r2SCAN meta-GGA gives ZrSe₂ (zirconium(IV) selenide) in P2₁/c, #14 (remark: doubtful: it includes the strain energy of another functional's geometry) a relative energy vs. the P42/nmc polymorph of -182.1 meV atom⁻¹.